DFT results

r²SCAN run on ordered Sr0.5Ca0.5Sb2 (P-1, triclinic), -0.5% equibiaxial strain in (001) finished: near-Fermi-level density of states (DOS, window half-width ≈ 0.4 eV) = 0.252 states/eV per atom, E_strained − E_unstrained = 0.385 meV/atom, mean in-plane stress σ_∥ (positive = tensile) = -0.403 GPa
PBEsol run on rutile tungsten dioxide (P42/mnm, tetragonal) finished: near-Fermi-level density of states (DOS, window half-width ≈ 0.4 eV) = 0.268 states/eV per atom
OFR2 run on Sr2LaAl9 (R-3m, rhombohedral) finished: near-Fermi-level density of states (DOS, window half-width ≈ 0.4 eV) = 0.463 states/eV per atom
r²SCAN+SOC run on ZrSc7Bi4 (I-42m, tetragonal) finished: near-Fermi-level density of states (DOS, window half-width ≈ 0.4 eV) = 0.828 states/eV per atom
HISS run on ZrTiZnN (P2/m, monoclinic) finished: near-Fermi-level density of states (DOS, window half-width ≈ 0.4 eV) = 0.345 states/eV per atom, highest zone-center phonon frequency of the computed cell = 625.8 1/cm
r²SCAN run on Mn5Fe3 (R32) (remark: doubtful) finished: near-Fermi-level density of states (DOS, window half-width ≈ 0.4 eV) = 0.742 states/eV per atom, spin polarization near E_F = -19.10 %, highest zone-center phonon frequency of the computed cell = 365.7 1/cm, maximum site-projected spin moment = 3.592 μ_B
HSE06 run on MnIn12 (Im-3) finished: near-Fermi-level density of states (DOS, window half-width ≈ 0.4 eV) = 0.418 states/eV per atom, spin polarization near E_F = -7.41 %, maximum site-projected spin moment = 4.572 μ_B
r²SCAN run on Ni2SnPb7 (C2, monoclinic) finished: near-Fermi-level density of states (DOS, window half-width ≈ 0.4 eV) = 0.550 states/eV per atom, highest zone-center phonon frequency of the computed cell = 168.1 1/cm